{"compound": "Mo₂C", "space_group": "Pbcn", "system": "ζ-Fe₂N-type, axis choice a < c < b, pulled along [100] under uniaxial-stress conditions", "method": "r²SCAN", "transverse strain (along [010], at 13.8% tensile strain) [%]": -4.3, "transverse strain (along [010], at 15% tensile strain) [%]": -5.1, "transverse strain (along [010], at 15.3% tensile strain) [%]": -5.7, "transverse strain (along [010], at 15.6% tensile strain) [%]": -6.2, "transverse strain (along [010], at 16.2% tensile strain) [%]": -6.6, "transverse strain (along [010], at 17.5% tensile strain) [%]": -7.3}
{"compound": "Ru", "space_group": "P63/mmc", "system": "ordered alloy with Cu on 1 of 16 Ru sites, neutral Ru15Cu cell of symmetry P-6m2, in tension along [0001], other stresses relaxed", "method": "r²SCAN", "remark": "run without spin, though a magnetic state lies lower at the highest stress", "transverse strain (along [2-1-10], at 12.5% tensile strain) [%]": -2.4, "transverse strain (along [2-1-10], at 15% tensile strain) [%]": -2.9, "transverse strain (along [2-1-10], at 17.5% tensile strain) [%]": -3.3}
{"compound": "Co", "space_group": "Fm-3m", "system": "in tension along [110], other stresses relaxed", "method": "GGA-PBEsol", "transverse strain (perpendicular to the load and to [001], at 1% tensile strain) [%]": 0.0, "transverse strain (perpendicular to the load and to [001], at 2.5% tensile strain) [%]": 0.1, "transverse strain (perpendicular to the load and to [001], at 5% tensile strain) [%]": 0.5}
{"compound": "NaCl", "space_group": "Fm-3m", "system": "under [100] uniaxial tensile stress", "method": "r²SCAN", "remark": "past the first instability in r2SCAN", "transverse strain (along [010], at 14.4% tensile strain) [%]": -1.7, "transverse strain (along [010], at 15% tensile strain) [%]": -1.7, "transverse strain (along [010], at 15.6% tensile strain) [%]": -1.8, "transverse strain (along [010], at 16.2% tensile strain) [%]": -1.8, "transverse strain (along [010], at 17.5% tensile strain) [%]": -2.0, "transverse strain (along [010], at 20% tensile strain) [%]": -2.1}
{"compound": "NiSi2", "space_group": "Fm-3m", "system": "fluorite-type structure, in tension along [100], other stresses relaxed", "method": "r²SCAN", "transverse strain (perpendicular to the load and to [010], at 30% tensile strain) [%]": -7.8, "transverse strain (perpendicular to the load and to [010], at 32.5% tensile strain) [%]": -8.3, "transverse strain (perpendicular to the load and to [010], at 35% tensile strain) [%]": -8.7, "transverse strain (perpendicular to the load and to [010], at 37.5% tensile strain) [%]": -9.0}
{"compound": "SnS₂", "space_group": "P-3m1", "system": "1T, tension along [0001], other stresses relaxed", "method": "r2SCAN+rVV10", "transverse strain (along [2-1-10], at 1% tensile strain) [%]": -0.1, "transverse strain (along [2-1-10], at 2.5% tensile strain) [%]": -0.1, "transverse strain (along [2-1-10], at 5% tensile strain) [%]": -0.2, "transverse strain (along [2-1-10], at 7.5% tensile strain) [%]": -0.3, "transverse strain (along [2-1-10], at 8.8% tensile strain) [%]": -0.3, "transverse strain (along [2-1-10], at 9.4% tensile strain) [%]": -0.3}
{"compound": "CdTe", "space_group": "F-43m", "system": "under [211] uniaxial tensile stress", "method": "r²SCAN", "transverse strain (perpendicular to the load and to [01-1], at 1% tensile strain) [%]": -0.2, "transverse strain (perpendicular to the load and to [01-1], at 2.5% tensile strain) [%]": -0.6, "transverse strain (perpendicular to the load and to [01-1], at 5% tensile strain) [%]": -1.3, "transverse strain (perpendicular to the load and to [01-1], at 7.5% tensile strain) [%]": -2.0, "transverse strain (perpendicular to the load and to [01-1], at 10% tensile strain) [%]": -2.8, "transverse strain (perpendicular to the load and to [01-1], at 12.5% tensile strain) [%]": -3.5}
{"compound": "AlN", "space_group": "P63mc", "system": "ordered alloy with Be on 1 of 8 Al sites, wurtzite structure, neutral Al7BeN8 cell of symmetry P3m1, in tension along [0001], other stresses relaxed", "method": "r²SCAN", "remark": "the cell distorts with no load, and only one orientation of that was followed", "transverse strain (along [2-1-10], at 1% tensile strain) [%]": -0.2, "transverse strain (along [2-1-10], at 2.5% tensile strain) [%]": -0.4, "transverse strain (along [2-1-10], at 5% tensile strain) [%]": -0.7, "transverse strain (along [2-1-10], at 7.5% tensile strain) [%]": -1.0, "transverse strain (along [2-1-10], at 10% tensile strain) [%]": -1.2, "transverse strain (along [2-1-10], at 12.5% tensile strain) [%]": -1.3}
{"compound": "Al₃Ta", "space_group": "I4/mmm", "system": "D022 structure, uniaxial tension along [100] at a constant hydrostatic tension of 2 GPa, all other stress components relaxed, stress and strain measured from the hydrostatic state", "method": "r²SCAN", "transverse strain (along [010], at 1% tensile strain) [%]": -0.3, "transverse strain (along [010], at 2.5% tensile strain) [%]": -0.8, "transverse strain (along [010], at 5% tensile strain) [%]": -1.6, "transverse strain (along [010], at 7.5% tensile strain) [%]": -2.3, "transverse strain (along [010], at 10% tensile strain) [%]": -3.2, "transverse strain (along [010], at 12.5% tensile strain) [%]": -4.3}
{"compound": "InP", "space_group": "F-43m", "system": "periodically ordered alloy containing 1 N_P per 8 P lattice sites, F-43m In₈P₇N cell, zero net charge, [111] tensile loading, transverse and shear stresses relaxed", "method": "r²SCAN", "transverse strain (along [1-10], at 1% tensile strain) [%]": -0.2, "transverse strain (along [1-10], at 2.5% tensile strain) [%]": -0.6, "transverse strain (along [1-10], at 5% tensile strain) [%]": -1.0, "transverse strain (along [1-10], at 7.5% tensile strain) [%]": -1.5, "transverse strain (along [1-10], at 8.8% tensile strain) [%]": -1.6, "transverse strain (along [1-10], at 10% tensile strain) [%]": -1.7}
{"compound": "GaN", "space_group": "P6₃mc", "system": "periodically ordered alloy containing 1 Ge_Ga per 8 Ga lattice sites, wurtzite-type, uncharged Ga₇GeN₈ cell in space group P3m1, [0001] tensile loading with all other stresses relaxed to zero", "method": "r²SCAN", "remark": "run without spin, though a magnetic state lies lower at the highest stress", "transverse strain (along [2-1-10], at 11.9% tensile strain) [%]": -1.9, "transverse strain (along [2-1-10], at 12.5% tensile strain) [%]": -2.0, "transverse strain (along [2-1-10], at 13.1% tensile strain) [%]": -2.0, "transverse strain (along [2-1-10], at 13.8% tensile strain) [%]": -2.0, "transverse strain (along [2-1-10], at 14.4% tensile strain) [%]": -2.0, "transverse strain (along [2-1-10], at 15% tensile strain) [%]": -2.0}
{"compound": "Mo", "space_group": "Im-3m", "system": "ordered alloy with Si on 1 of 16 Mo sites, neutral Mo15Si cell of symmetry Pm-3m, in tension along [100], other stresses relaxed", "method": "r²SCAN", "transverse strain (perpendicular to the load and to [010], at 15% tensile strain) [%]": -4.6}
{"compound": "MgF₂", "space_group": "P4₂/mnm", "system": "rutile-type structure, uniaxial tension along [001], other stresses relaxed", "method": "r²SCAN", "remark": "past the first instability in r2SCAN", "transverse strain (along [100], at 35% tensile strain) [%]": -6.1, "transverse strain (along [100], at 37.5% tensile strain) [%]": -6.3, "transverse strain (along [100], at 40% tensile strain) [%]": -6.5}
{"compound": "HfB₂", "space_group": "P6/mmm", "system": "AlB₂-type, uniaxial tension along [2-1-10], other stress components relaxed", "method": "r²SCAN", "transverse strain (perpendicular to the load and to [0001], at 1% tensile strain) [%]": 0.0, "transverse strain (perpendicular to the load and to [0001], at 2.5% tensile strain) [%]": -0.1, "transverse strain (perpendicular to the load and to [0001], at 5% tensile strain) [%]": -0.3, "transverse strain (perpendicular to the load and to [0001], at 7.5% tensile strain) [%]": -0.3, "transverse strain (perpendicular to the load and to [0001], at 10% tensile strain) [%]": -0.3}
{"compound": "CuI", "space_group": "F-43m", "system": "under [100] uniaxial tensile stress", "method": "r²SCAN", "remark": "past the first instability in r2SCAN", "transverse strain (perpendicular to the load and to [010], at 45% tensile strain) [%]": -9.8, "transverse strain (perpendicular to the load and to [010], at 47.5% tensile strain) [%]": -10.0, "transverse strain (perpendicular to the load and to [010], at 50% tensile strain) [%]": -10.1, "transverse strain (perpendicular to the load and to [010], at 52.5% tensile strain) [%]": -10.1, "transverse strain (perpendicular to the load and to [010], at 55% tensile strain) [%]": -10.2, "transverse strain (perpendicular to the load and to [010], at 57.5% tensile strain) [%]": -10.3}
{"compound": "BN", "space_group": "P6₃/mmc", "system": "layered hexagonal structure, uniaxial tension along [10-10], other stresses relaxed", "method": "r2SCAN+rVV10", "transverse strain (along [-12-10], at 1% tensile strain) [%]": -0.2, "transverse strain (along [-12-10], at 2.5% tensile strain) [%]": -0.5, "transverse strain (along [-12-10], at 5% tensile strain) [%]": -0.9, "transverse strain (along [-12-10], at 7.5% tensile strain) [%]": -1.2, "transverse strain (along [-12-10], at 10% tensile strain) [%]": -1.4, "transverse strain (along [-12-10], at 12.5% tensile strain) [%]": -1.6}